{"formula": "the first transition state in the aqueous cleavage of the Si-Ge bond of Si(GeH3)2(OH)-GeH3 (a cluster model of SiGe) by HF2⁻ with NH4⁺", "case": "3 further explicit waters, etchant at 1 mol/L, its parts already together, associative path; at this point: Si-F forms", "xc": "B3LYP-D4/C-PCM", "Si-Ge distance (bond to the leaving group) [Å]": 2.450, "magnitude of the imaginary frequency [cm-1]": 108, "Si-F distance (forming bond) [Å]": 2.188, "angle between the forming bond and the bond to the leaving group [degrees]": 180}
{"formula": "reaction Ir(C2H4)2(Cp)* → Ir(cyclo[CCHCHCHCH])(C2H4)2* + H* on Ir(211) precovered with 7.7 NH per nm²", "case": "surface cell area 1.82 nm²", "xc": "optB88-vdW//rev-vdW-DF2", "remark": "the same calculation in rev-vdW-DF2 missed its lab check on clean surfaces' barriers; an adsorbate's ring lies on the surface, and has nearly left its metal", "activation barrier from the adsorbed reactant [eV]": 0.39}
{"formula": "zinc-blende GaAs", "sg": "F-43m", "case": "Si(As)-V(Ga) pair, charge -1, spin 1/2, about Cs symmetry, nucleus: As with 3 Ga at 2.42 to 2.46 Å, 3.74 Å from the atom with the most spin, mean of 2 alike", "xc": "HSE", "remark": "this charge is never the stable one; the isotropic part lacks core polarization; in a test radical the isotropic part was over 25% off the all-electron value", "principal ⁷⁵As hyperfine value (smallest in size) [MHz]": 94.0, "principal ⁷⁵As hyperfine value (middle in size) [MHz]": 96.0, "principal ⁷⁵As hyperfine value (largest in size) [MHz]": 126}
{"formula": "amorphous Ga2O3", "case": "O atom (bonded to 3 Ga; 3.32 Å from the defect) at interstitial H (charge -1; as a hydroxyl; nearest metals Ga at 2.4 Å, Ga at 2.5 Å, Ga at 2.8 Å, Ga at 3.0 Å and Ga at 3.0 Å)", "xc": "LAK on r2SCAN geometries", "remark": "such values missed their lab check; a learned potential made the glass; metals trap two of the electrons; includes a lasting rearrangement of the glass", "quadrupole coupling C_Q of ¹⁷O [MHz]": 6.07}
{"formula": "amorphous indium gallium zinc oxide with an atomic ratio of In:Ga:Zn = 3:2:1", "case": "Ga atom (neighbours O at 1.84, 1.84 and 1.88 Å; H at 1.65 Å; nearest metal In at 3.18 Å; 1.65 Å from the defect) at an O vacancy holding two H (charge 0; as two H on metals; the missing O was bonded to 2 In, 1 Ga and 1 Zn; nearest metals Zn at 1.7 Å, Ga at 2.0 Å, In at 2.8 Å, In at 2.8 Å and In at 3.2 Å)", "xc": "HSE06 on r2SCAN geometries", "remark": "such values missed their lab check; a learned potential made the glass; includes a lasting rearrangement of the glass; the sign means little, as η is near 1", "quadrupole coupling C_Q of ⁷¹Ga [MHz]": -11.4, "field-gradient asymmetry η": 0.93}
{"formula": "gaseous GaMe2(iPr-amd)", "case": "name: (N,N'-diisopropylacetamidinato)dimethylgallium", "xc": "binary-encounter-Bethe (BEB) theory on Hartree-Fock orbitals with an ωB97M-V threshold", "remark": "not checked against measurements", "total electron-impact ionization cross section at 8 eV [Å²]": 0.0903, "total electron-impact ionization cross section at 10 eV [Å²]": 0.534, "total electron-impact ionization cross section at 12 eV [Å²]": 1.33, "total electron-impact ionization cross section at 15 eV [Å²]": 3.70, "total electron-impact ionization cross section at 20 eV [Å²]": 10.7, "total electron-impact ionization cross section at 30 eV [Å²]": 21.3}
{"formula": "a-ZrO2 between two TiN(001) contacts (5.2 extra O/nm²)", "case": "interstitial H (2.0 Å into the amorphous ZrO2 from the electrode's outer plane; nearest its centre are H at 0.0 Å, O at 1.0 Å and O at 2.0 Å) in a stack", "xc": "PBEsol on r2SCAN geometries", "remark": "atoms' shifts narrowly missed their lab check; one small model of the interface", "initial-state N 1s binding-energy shift caused by the defect (one atom 3.1 Å from the defect's centre) [eV]": 0.04, "initial-state O 1s binding-energy shift caused by the defect (one atom 3.2 Å from the defect's centre) [eV]": 0.02, "initial-state N 1s binding-energy shift caused by the defect (one atom 3.3 Å from the defect's centre) [eV]": 0.04, "initial-state Zr 3d binding-energy shift caused by the defect (one atom 3.3 Å from the defect's centre) [eV]": 0.05}
{"formula": "bare (110)-oriented Mo", "case": "gain peak (mostly the rock of CH3 bonded to N) in the infrared difference spectrum (after less before, reacting groups only, field normal to the surface, 20 cm-1 line width) of the step SiMe3(NMe2) → SiMe3* + NMe2*, cell area 1.1 nm²", "xc": "r2SCAN+rVV10", "remark": "not checked against measurements; the product may have lower forms", "infrared intensity gained (per cell, as that of one line of the same height) [km/mol]": 3.8}
{"formula": "Al3 N4 Y1", "sg": "Cm", "case": "Re(Al), alloy with ordered site occupancy, 2a crystallographic site with 4 adjacent nitrogen atoms, 1.96 Å away on average", "xc": "DD-RSH-CAM", "remark": "a charge may not be stable; a further charge may be stable", "lowest stable charge [e]": -2}
{"formula": "amorphous-phase Zr2Al2O7", "case": "reaction Zr-O + HBr → Zr-Br + H-O of one molecule with one Zr-O bond, at one 2.03 Å bond chosen for a low-lying TS, where the attacked Zr has 7 O neighbors and the leaving O has 1 Al and 2 Zr, at 104° and 129° to the bond", "xc": "PBE0-D3(BJ) on r2SCAN+rVV10 geometries", "remark": "the same calculation in r2SCAN+rVV10 missed its lab check on reaction energies; a learned potential made the glass; other bonds change too; the search is unsure in glasses with a metal; the molecule falls apart with no barrier; the attacked bond doesn't fully break", "reaction energy (from the free gas and the empty glass, negative if favourable) [eV]": 0.03}
{"formula": "gaseous SnH2(PH3)", "case": "name: dihydrido(phosphine)tin", "xc": "binary-encounter-Bethe (BEB) theory on Hartree-Fock orbitals with an ωB97M-V threshold", "remark": "this method missed its lab check", "peak total electron-impact ionization cross section [Å²]": 10.5}
{"formula": "gas-phase reaction W(CH3)6 + HBr → W(CH3)5Br + CH4", "xc": "ωB97X-D3(BJ)", "W-C distance (reacting bond in the first reactant) [Å]": 2.13, "W-C Mayer bond order (reacting bond in the first reactant)": 1.09, "Hirshfeld charge on the W in the first reactant [e]": 0.64, "H-Br distance (reacting bond in the second reactant) [Å]": 1.42, "H-Br Mayer bond order (reacting bond in the second reactant)": 0.99}
{"formula": "amorphous In-Ga-O with In:Ga = 1:2", "case": "Ga atom (neighbours O at 1.82, 1.88 and 1.98 Å; H at 2.13 Å; nearest metal Ga at 3.06 Å; 1.82 Å from the defect) with the most spin in its sphere at an O vacancy holding one H (charge 0; as H on metal; the missing O was bonded to 1 In and 2 Ga; nearest metals Ga at 1.8 Å, Ga at 1.9 Å, In at 2.5 Å, In at 3.3 Å and Ga at 3.4 Å)", "xc": "LAK on r2SCAN geometries", "remark": "not checked against measurements; a learned potential made the glass; the isotropic part lacks core polarization; this form is never the stable one in HSE06", "isotropic ⁶⁹Ga hyperfine coupling [MHz]": 2361, "principal ⁶⁹Ga hyperfine value (smallest in size) [MHz]": 2296, "principal ⁶⁹Ga hyperfine value (middle in size) [MHz]": 2297, "principal ⁶⁹Ga hyperfine value (largest in size) [MHz]": 2490}
{"formula": "BSG (Si30B8O72, B:Si = 4:15)", "case": "reaction Si-O + HCl → Si-Cl + H-O of one molecule with one Si-O bond, at the TS for cleavage of one typical Si–O bond (length 1.61 Å, Si–O–Si angle 144°, Si center bound to 4 O, departing O to 2 Si)", "xc": "r2SCAN+rVV10", "remark": "the glass is a bond-switching model", "Bader charge of the attacked Si [e]": 3.20, "Bader charge of the leaving O [e]": -1.49, "Bader charge of the molecule's Cl [e]": -0.75, "Bader charge of the transferred H [e]": 0.66}
{"formula": "Rh(211) step surface with an atomic H adlayer", "case": "H coverage of 9.9 atoms/nm²", "xc": "RPBE on rescaled rev-vdW-DF2 geometries", "remark": "the same calculation in rev-vdW-DF2 missed its lab check on pure metals", "mean adsorption energy per H atom (H taken from gaseous ½ H2, negative if exothermic) [eV]": -0.37}
{"formula": "baddeleyite-type HfO2", "case": "N(O)-Sc(Hf) pair, charge +1, spin 1/2, on the O site with 3 Hf at a mean 2.08 Å, about C1 symmetry, nucleus: O with 2 Hf at 2.02 to 2.10 Å and 1 Sc at 2.10 Å, 2.63 Å from the atom with the most spin", "xc": "HSE", "net p spin on the atom (in its PAW sphere) [electrons]": 0.019}